| formula | system | theory | Γ$_{4ph}$/Γ$_{total}$ of heat-carrying phonons at 300 K (r2SCAN+U, BTE) [%] | thermal-conductivity-weighted median phonon mean free path Λ$_{50}$ at 300 K (Boltzmann transport, r2SCAN with Hubbard U) [nm] | gain in phonon thermal conductivity at 300 K with a single isotope per element (r2SCAN with a Hubbard U) [%] |
|---|---|---|---|---|---|
| 3R-silver cobalt oxide | temperature: 300 | r2SCAN+U | 10 | 101.1 | 1.4 |